We ran r²SCAN+D3(BJ) on SrLa₂Te₂F₄ [I4/mmm] and found that its harmonic average of the effective mass of holes over crystal directions is 0.461 m_e.
We ran r²SCAN+rVV10+SOC on Au2Al2SeS3 [Pm] and found that its harmonic average of the effective mass of holes over crystal directions is 0.304 m_e and its mixing energy relative to AuAlS₂ and AuAlSe₂ in the Pccm structure is 1.278 meV atom⁻¹.
When Al₇P₅As₂ [R3m] is calculated with GGA-PBEsol, the formation energy from the elements is -0.53 eV atom⁻¹.
We ran vdW-DF-C09 on SrGe₂Br₆ [C2/m] and found that its calculated E_gap is 2.50 eV.
We ran PET-OMat-S (machine-learned potential) on In2Al3Sb5 [R3m] and found that its lattice thermal conductivity (κ_xx + κ_yy + κ_zz)/3 at room temperature is 11.04 W/(m·K), its κ_L perpendicular to c at room temperature is 12.61 W/(m·K), its lattice thermal conductivity κ_L along c at room temperature is 7.895 W/(m·K) and its average κ_L at room temperature (isotopically pure) is 11.15 W/(m·K).
We ran r²SCAN on Ag2HgSiTeSe3 [Pmn21] and found that its atomic volume is 27.1 Å^3/atom.
When ordered MgAl₁.₅In₁.₅ [C222] is calculated with r²SCAN, the calculated E_gap is 0.00 eV.
When BSiPN4 [R3] is calculated with optPBE-vdW, the wavenumber of the lowest-lying optical phonon at the Brillouin zone centre (negative if imaginary) is 185.5 1/cm.
We ran r²SCAN+SOC on TiTaSi₂ [P2/m] and found that its atomic volume is 15.3 Å^3/atom.
We ran r²SCAN on Au₃Cu [P6₃/mmc] and found that its phonon-limited basal-plane resistivity at room temperature is 6.048 uOhm cm, its ρ_ph(300 K) along c is 3.255 uOhm cm, its electron-phonon mass enhancement parameter λ is 0.196 and its conduction-electron mean free path at room temperature is 27.54 nm. Measurements on Au3Cu (Fm-3m) find a resistivity of 2.3 μΩ cm (298 K, disordered, phonon part only).
We ran SOGGA11 on ordered Ba₀.₅Sr₂.₅SiO₅ [Fmm2] (-3.6% biaxial strain in the (001) plane) and found that its calculated minimum vertical band gap is 4.407 eV.
When ScRh3B2 [P6/mmm] (+4.5% shear strain between [0001] and [1-100]) is calculated with r²SCAN, the average nearest-neighbor distance is 2.279 angstrom, the shortest center-to-vertex distance in the Rh coordination polyhedron is 2.121 angstrom and the d_max from Rh to its first coordination shell is 2.220 angstrom.
When ordered Si₀.₅Ge₀.₃₇₅Sn₀.₁₂₅ [Cm] (-3% biaxial strain in the (001) plane, other dimensions held) is calculated with HSE (remark: doubtful), the calculated minimum vertical band gap is 0.750 eV.
When HfRuNiAl [F-43m] is calculated with mBEEF, the D(E) averaged from about 0.2 eV below to about 0.2 eV above E_F is 0.624 states/eV per atom and the ⟨v_F⟩ is 4.169 10⁵ m/s.
When Ba₂Sb₂O₂Te₃ [C2/m] is calculated with r²SCAN, the formation energy from the elements is -1.54 eV atom⁻¹.
We ran rigid-ion Morse (force field) on Ca2ZnO3 [Immm] and found that its bulk modulus is 128 GPa.
We ran WC on NbAu₄ [I4/m] (-0.8% uniaxial strain along [001]) and found that its D(E) averaged from about 0.2 eV below to about 0.2 eV above E_F is 0.945 states/eV per atom.
We ran HSE on Y₃Ni₂Ag [P4/mmm] and found that its calculated E_gap is 0.00 eV.
We ran HISS on Zr₂O [P-3m1] and found that its atomic volume is 15.8 Å^3/atom.
We ran GGA-PBEsol on ScZrIr₂ [Fm-3m] (remark: without LO-TO splitting) and found that its highest Γ-point phonon frequency is 258 1/cm.
When YMoB₄ [P6/mmm] is calculated with GGA-PBEsol, the wavenumber of the lowest-lying optical phonon at the Brillouin zone centre (negative if imaginary) is 178.0 1/cm.
When RuNiSn₄ [R-3m] is calculated with PET-OMat-S (machine-learned potential) (remark: without LO-TO splitting), the highest Γ-point phonon frequency is 169 1/cm.
We ran MACE-MPA-0 (machine-learned potential) on Lu₂CuAl₃ [Cm] (remark: without LO-TO splitting) and found that its highest Γ-point phonon frequency is 332 1/cm.
When HfCoGe [P4/nmm] is calculated with BEEF-vdW, the D(E) averaged from about 0.2 eV below to about 0.2 eV above E_F is 0.814 states/eV per atom.
When SbRh₃ [Pm-3m] (on the lattice of VRh3) is calculated with GGA-PBEsol, the electron-phonon mass enhancement parameter λ is 0.155 and the conduction-electron mean free path at room temperature is 13.23 nm.
When GaAl₄BN₆ [Cm] is calculated with PBEsol+D3(BJ), the harmonic average of the effective mass of holes over crystal directions is 0.751 m_e.
We ran GGA-PBEsol on A15 Cr₃Pt [Pm-3n] (at 6 GPa) and found that its D(E) averaged from about 0.2 eV below to about 0.2 eV above E_F is 1.433 states/eV per atom.
When ordered Mg₀.₅Hg₀.₅O [R-3m] is calculated with GW (G₀W₀@PBE), the calculated E_gap is 2.94 eV.
When B3 AlP (+3.6% uniaxial strain along [111], other dimensions held) is calculated with r²SCAN, the low-frequency dielectric constant is 9.7. Measurements on unstrained AlP (F-43m) find a static permittivity of 9.8 (300 K).
We ran HISS on Mo2GeSn [R-3m] and found that its atomic volume is 21.6 Å^3/atom.
We ran HISS on AlLa2Y [I-4m2] and found that its ⟨v_F⟩ is 3.255 10⁵ m/s.
We ran GGA-PBEsol on CaIrGe₃ [I4mm] and found that its electron-phonon resistivity at 300 K is 29.9 uOhm cm.